DFT results

At the r2SCAN+rVV10 level, a (101)-oriented surface of CaPdBi [Pnma, No. 62] shows a surface energy per unit area of 0.8 J/m^2.
At the PBEsol level, a (10-11)-oriented surface of NbS [P-6m2, No. 187] shows a surface energy per unit area of 1.3 J/m^2.
According to r2SCAN, a (111)-oriented surface of D022 NbNi3 (non-spin-polarized) has a surface energy per unit area of 2.7 J/m^2.
At the r2SCAN+rVV10 level, a (101)-oriented surface of Sc6Te2Se [C2/m, No. 12] shows a surface energy per unit area of 1.1 J/m^2.
At the r2SCAN level, a (001)-oriented surface of Mg2HgZnS4 [I-42m, No. 121] shows a surface energy per unit area of 0.5 J/m^2.
According to r2SCAN, a (110)-oriented surface of Fe5Ga3 [Cmmm, No. 65] has a surface energy per unit area of 1.6 J/m^2.
At the r2SCAN level, a (110)-oriented surface of Y3In5 [Cmcm, No. 63] shows a surface energy per unit area of 1.0 J/m^2.
At the r2SCAN level, the (20-1) surface of Ba2Zn(PO4)2 [C2/m] shows a surface energy per unit area of 0.5 J/m^2.
According to r2SCAN, a (10-11)-oriented surface of Zr3SiC2 [P63/mmc, No. 194] has a surface energy per unit area of 2.1 J/m^2.
At the r2SCAN level, a (110)-oriented surface of RbMoSbO6 [Ima2, No. 46] (remark: perhaps lowered by a distortion) shows a surface energy per unit area of 1.0 J/m^2.
At the r2SCAN level, the (10-11) surface of TlSc3N2 [P63/mmc] shows a surface energy per unit area of 1.4 J/m^2.
According to r2SCAN, a (112)-oriented surface of DyPaO4 [I41/amd, No. 141] has a surface energy per unit area of 1.0 J/m^2.
At the r2SCAN level, a (010)-oriented surface of SrCaMgP2 [Cmc21, No. 36] shows a surface energy per unit area of 0.9 J/m^2.
At the r2SCAN level, a (110)-oriented surface of CuAl2S4 [Fd-3m, No. 227] shows a surface energy per unit area of 0.5 J/m^2.
According to r2SCAN+rVV10, a (10-10)-oriented surface of Pt17GeO36 [P-3m1, No. 164] has a surface energy per unit area of 2.3 J/m^2.
At the r2SCAN+rVV10 level, a (105)-oriented surface of BiIn3Te4 [I4/mmm, No. 139] shows a surface energy per unit area of 0.4 J/m^2.
At the r2SCAN level, a (221)-oriented surface of Zr2Zn2In [P4/mbm, No. 127] shows a surface energy per unit area of 1.7 J/m^2.
According to LDA, a (001)-oriented surface of Zr3InN [Cmcm, No. 63] has a surface energy per unit area of 2.0 J/m^2.
According to r2SCAN, the (100) surface of Hf5OsSb2 [I4/mcm] has a surface energy per unit area of 1.3 J/m^2.
At the r2SCAN level, the (11-20) surface of Rh2AlSi2 [P-3m1] shows a surface energy per unit area of 1.4 J/m^2.
At the r2SCAN+rVV10 level, a (023)-oriented surface of Ba2CdAs2 [Cmc21, No. 36] (remark: may be polar) shows a surface energy per unit area of 0.7 J/m^2.
At the r2SCAN level, a (211)-oriented surface of Nb3Pd [Pm-3n, No. 223] shows a surface energy per unit area of 2.4 J/m^2.
At the r2SCAN level, the (112) surface of SrCu9Si2 [I41/amd] shows a surface energy per unit area of 1.4 J/m^2.
At the r2SCAN level, a (211)-oriented surface of Re3Fe13 [Amm2, No. 38] shows a surface energy per unit area of 2.9 J/m^2.